Simulation summary

When the uncharged aqueous species [Sn(NO₃)₂(H₂O)₂] (roughly pentagonal pyramidal, singlet, ligand bound by 4 O; ligand, in any protonation state: nitrate) is calculated with ωB97M-V/SMD//B3LYP-D4 with no outer waters, the IAO partial charge of Sn is 1.20 e, the mean q_IAO per NO₃ ligand is -0.72 e, the mean IAO partial charge on the H₂O ligands is 0.12 e and the IAO partial charge of the most positively charged hydrogen atom is 0.429 e.

When the uncharged aqueous species [Sn(HSO₄)(SO₄)(OH)(H₂O)₃] (octahedral, singlet, ligand bound by 2 sulfuryl O, protonated at sulfuryl O; ligand, in any protonation state: sulfate) is calculated with ωB97M-V/SMD//B3LYP-D4 with no outer waters, the IAO partial charge of Sn is 2.02 e, the SO₄ ligand group charge from intrinsic atomic orbital analysis is -1.37 e, the intrinsic atomic orbital charge on the hydrogen sulfate ligand is -0.75 e, the mean IAO partial charge on the H₂O ligands is 0.20 e, the q_IAO(OH ligand) is -0.50 e and the IAO partial charge of the most positively charged hydrogen atom is 0.461 e.